When the adsorption system BOC(CH3)(CHC(CH3)(O)) on rhodium (111) is calculated with rev-vdW-DF2, the shortest B–Rh bond length between adsorbate and surface is 2.04 Å, the shortest C–Rh bond length between adsorbate and surface is 2.13 Å, the shortest O–Rh bond length between adsorbate and surface is 2.19 Å, the B-O bond length of the adsorbed species is 1.37 Å, the longest intra-adsorbate O-C bond length is 1.46 Å and the longest C-C bond length in the adsorbate is 1.51 Å. We ran r²SCAN+rVV10//rev-vdW-DF2 on the reaction Mo(CH2CHCH)Cp(CO)2* → MoCp(CO)2* + CH2CHCH* on Mo(110) (remark: the same calculation in rev-vdW-DF2 missed its lab check) and found that its E_TS − E_IS, with the adsorbed reactant as initial state is 0.42 eV. We ran RPBE//rev-vdW-DF2 on the step WOF4* + H* → WOF3* + HF* on the Si-terminated (112) facet of the tetragonal phase of WSi2 and found that its activation energy relative to the separately adsorbed reactants is 1.77 eV. When a regular O atom near the interface of amorphous Al2O3 on amorphous In3GaZn2O8 (0.1 Å into the amorphous In3GaZn2O8 from interface 1, total charge +1, reaction: O-H → H on another O, sought towards the channel's middle) is calculated with r²SCAN + transition-state theory with a kT/h prefactor (remark: one path at one site in one model; not checked against measurements), the log10 of the ZPE-corrected forward rate constant in s⁻¹ at 125 °C is 7.6, the log10 of the ZPE-corrected forward rate constant in s⁻¹ at 400 °C is 10.0, the base-10 logarithm of the reverse rate constant (s⁻¹) including zero-point energy at 125 °C is 4.6 and the base-10 logarithm of the reverse rate constant (s⁻¹) including zero-point energy at 400 °C is 8.2. When an O atom (bonded to 3 In; 2.99 Å from the defect) at interstitial H (charge -1; as H on metal; nearest metals In at 1.9 Å, In at 1.9 Å, Zn at 2.8 Å, Zn at 2.9 Å and In at 3.1 Å) in a-In-Zn-O (cation ratio In:Zn = 5:1) is calculated with r2SCAN meta-GGA (remark: such values missed their lab check; a learned potential made the glass; usually not the lowest form at this charge; includes a lasting rearrangement of the glass), the ¹⁷O C_Q is 5.64 MHz and the electric field gradient asymmetry parameter is 0.51. We ran ωB97M-V//ωB97X-D3(BJ) on the splitting of a free H3PO3 molecule into neutral PO(OH)2 and H fragments (parent molecule: phosphonic acid) (remark: not checked against measurements) and found that its bond dissociation energy D_0 is 3.93 eV. We ran HSE06 hybrid DFT on interstitial F in a non-crystalline In-Ga-Zn mixed oxide (In:Ga:Zn = 1:1:2 by moles of metal) (site of a twofold-coordinated fluoride anion at charge -1, F–In distances of 2.14 and 2.17 Å, Fermi energy at the conduction band edge, with respect to ½F2) (remark: a learned potential made the glass; not checked against measurements; one site in one model) and found that its formation energy in charge state -1 is -3.44 eV. When one Re atom on a free-standing 1H-MoS2 monolayer with a top-bottom S vacancy pair at the closest possible separation (at the energy maximum along the penetration reaction coordinate) is calculated with r²SCAN+rVV10, the deformation energy, E_def, of the 2D sheet is 4.21 eV. We ran transition-state theory on RPBE with r²SCAN+rVV10's prefactor on a single Ta adatom at a close-packed step of W(110) (remark: the same calculation in r2SCAN+rVV10 missed its lab check on barriers) and found that its hopping rate per path along the step edge, at its foot, at 25 °C is 0.40 s⁻¹, its hopping rate per path along the step edge, at its foot, at 100 °C is 140 s⁻¹, its hopping rate per path along the step edge, at its foot, at 250 °C is 120000 s⁻¹ and its hopping rate per path along the step edge, at its foot, at 400 °C is 4.7e+06 s⁻¹. When the point defect Al_i in romarchite (stannous oxide) is calculated with HSE06 hybrid DFT (remark: this charge state isn't settled), the Al–O nearest-neighbour bond length for charge +1 is 1.86 Å. When N on O's site next to a vacancy of O in monoclinic HfO2 (P21/c) (charge +3, on the O site with 3 Hf at 2.04 to 2.14 Å, atom: Hf with 5 O at 2.06 to 2.16 Å and 1 N at 2.15 Å, 2.2 Å from the defect) is calculated with r2SCAN meta-GGA, the Hf Bader charge q (ground state) is 2.56 e and the change in Hf Bader charge relative to the perfect crystal is -0.09 e. When the point defect Sb_Al in α-aluminum oxide (spin state with total moment 1 μB for defect charge +1 and 0 μB for defect charge 0) is calculated with HSE06 hybrid DFT (remark: one charge is never the lowest (negative U); such barriers missed their lab check, and real ones can be far lower), the Marcus-theory energy barrier to electron capture, initial charge +1 is 1.09 eV, the classical h⁺ capture barrier (CCD curve crossing, q_initial = 0) is 1.56 eV and the activation barrier for capture of a hole at charge 0, Marcus model is 1.09 eV. We ran r²SCAN on HSE06 geometries on a nearest-neighbor V_Ge–V_O pair in rutile germania (Q = -1, S = 1/2, point group ~Cs) and found that its summed spin population Σρ(Ge) is -0.03 electrons and its summed spin population Σρ(O) is 1.02 electrons. We ran r2SCAN meta-GGA on an O atom (bonded to 2 In and 2 Zn; 3.44 Å from the defect) at an O vacancy (charge +2; the missing O was bonded to 3 In and 1 Zn; nearest metals In at 2.2 Å, In at 2.4 Å, In at 2.8 Å, In at 3.3 Å and Zn at 3.5 Å) in amorphous InGaZnO4 of low density (5.53 g/cm³) (remark: not checked against measurements; a learned potential made the glass; includes a lasting rearrangement of the glass; without the cell's charged background, about 0.2 eV higher per unit of positive charge; with the core hole its sign may differ) and found that its O 1s BE shift (initial state only) vs. mean O BE of the defect-free film is 0.60 eV and its initial-state O 1s core-level binding energy shift relative to the same atom in the defect-free structure is 0.23 eV. We ran r²SCAN+rVV10 on a cluster of 5 Pd atoms on TiN(111) where the next N layer is replaced in full by NH (lowest-lying isomer found, unreacted with the support) (remark: this method missed its lab check; an idealized termination) and found that its E_b/n relative to isolated adatoms (positive = attractive) is 1.03 eV, its E_detach (one atom to an isolated adatom) is 1.45 eV, its E_b/n relative to isolated gas-phase atoms (positive = bound) is 2.53 eV and its fragmentation energy, N → 3 + 2 atoms, both fragments adsorbed is 2.68 eV. When a freestanding (001)-oriented Hf0.5Zr0.5O2 thin film 2 cation layers thick, cut from the ferroelectric orthorhombic Pca2_1 phase (adsorbed OH⁻/H⁺ pairs at 1 per 26 Å² (anion on the positive face, cation on the negative), alternately stacked Hf and Zr planes, polar direction parallel to c) is calculated with r²SCAN+rVV10 (remark: not checked against measurements), the E(parent bulk) − E(monoclinic P21/c bulk) is 39.3 meV per cation. We ran PBEsol on HSE06 geometries on the point defect As_Si in β-silicon nitride (charge 0, spin 1/2, about Cs symmetry, nucleus: As with 4 N at 1.84 to 1.93 Å, part of the defect and with the most spin) (remark: this charge is never the stable one) and found that its arsenic-75 quadrupolar coupling constant C_Q is -34.6 MHz and its local spin population from Voronoi analysis is 0.285 electrons. We ran transition-state theory on r²SCAN+rVV10 on Ir adatom (single) on Ir(111), top layer Ir_3Cu in composition (remark: not checked against measurements; the added element's arrangement is assumed) and found that its hopping rate per path in the easiest direction at 25 °C is 0.0017 s⁻¹, its hopping rate per path in the easiest direction at 100 °C is 1.9 s⁻¹, its hopping rate per path in the easiest direction at 250 °C is 6000 s⁻¹ and its hopping rate per path in the easiest direction at 400 °C is 510000 s⁻¹. We ran r²SCAN+rVV10 on the reaction O-H* + RuO4 → O-RuO3(OH)* at a full inhibitor layer of HCOOH (bound by HCOOH + OH* → CHO2* + H2O; 4.1 per nm²), less one molecule per cell, on amorphous SiO2 with 4.1 OH per 100 Å² of surface (cell footprint 1.45 nm²) (remark: one patch of a glass that a learned potential made; the slab has a lower form) and found that its TS H···O distance, shorter reacting contact is 1.07 Å, its longer reacting H–O bond distance at the saddle point is 1.45 Å and its reacting Ru-O distance at the transition state is 2.35 Å. When the gas-phase reaction SnF3(OH) → SnF3 + OH is calculated with CCSD(T)//PBE0-D3(BJ) (remark: not checked against measurements), the bond dissociation enthalpy at 298 K is 365.7 kJ mol⁻¹. When Sr2Pd3P3 (Immm) (r2SCAN structure, axes a < b < c) is calculated with r²SCAN + Boltzmann transport with a constant mean free path (remark: this method missed its lab check; so anisotropic that a polycrystal's value can lie far from the mean), the effective carrier density derived from the magnitude of the averaged Hall coefficient at 295 K is 1.09 ×10²² cm⁻³ and the ratio of Hall mobility to mean free path (in nm) at 295 K is 2.08 cm² V⁻¹ s⁻¹. We ran transition-state theory on PBE0-D3(BJ)//ωB97M-V on the gas-phase reaction AsH2I → AsH + HI (remark: not checked against measurements; the products need a change of spin) and found that its log10 k∞ (s⁻¹) at 200 °C is -9.2, its log10 k∞ (s⁻¹) at 300 °C is -5.1 and its log10 k∞ (s⁻¹) at 400 °C is -2.2. We ran r2SCAN meta-GGA on a Ga dangling bond (backed by two As and one O) near the interface of Al2O3 on Ga-terminated GaAs(001) (0.8 Å into the GaAs from interface 1, the upper cation-terminated (001) face of GaAs against Al2O3, total charge 0, reaction: Ga• + H2O → Ga-OH + H) (remark: one path at one site in one model; the released atom ends up bonded, not free; an end point may not be fully relaxed; the path dips below its start; not checked against measurements) and found that its E_a (forward) is 0.66 eV. We ran a mean-field microkinetic model on rev-vdW-DF2 (worse than guessing on published processes) on thermal ALD of Ni2Si on Ni-terminated δ-Ni2Si(100) (axes b < a < c) from Ni(iPr-dad)2, then SiCl4, then H2 (doses: 10 Pa for 2 s then 100 Pa for 10 s then 100 Pa for 10 s, with 5 s purges, iPr-dad: 1,4-diisopropyl-1,4-diazabutadiene) (remark: this model missed its lab check; growth from the precursor alone may be false; the model has no sink for the precursor's carbon, so any that stays limits growth; no growth of Ni2Si, with solid Si3N4 favoured; that may be false, as this functional puts deposition too far uphill; not yet steady) and found that its net number of Ni atoms deposited per unit area per cycle at 100 °C is 0.015 atoms/nm² and its net number of Si atoms deposited per unit area per cycle at 100 °C is 0.011 atoms/nm².